formula  symmetry  case  method  energy of formation [eV/atom]
Ag2HgSiSeS3  Cm  -  r2SCAN+rVV10  -0.38
tetragonal strontium nickel tungstate  -  -  r2SCAN+U+rVV10  -2.65
ZrTaSe$_4$  P2/m, No. 10  -  r2SCAN  -1.22
Ba$_4$Ni$_{48}$B$_{24}$S  Cm, No. 8  without spin polarization  r2SCAN  -0.30
Ba$_2$MgMoO$_6$  Fm-3m, No. 225  -  r2SCAN+U  -2.87
Sr$_3$Nb$_2$O$_7$  I4/mmm, No. 139  -  HSE06  -2.86
Zn2SbI  I-42d  -  r2SCAN+rVV10  -0.24
BaCaPb  Pnma, No. 62  -  r2SCAN  -0.78
Al16SbAs15S48  Cm  -  optB86b-vdW  -0.63
Cr$_3$GeN  P-42$_1$m, No. 113  -  PBEsol  -0.36
La$_{11}$Ga$_{20}$SbO$_{48}$  F222, No. 22  -  HSE06  -2.52
Ba$_2$Ni$_2$Rh  R-3m, No. 166  -  r2SCAN  -0.12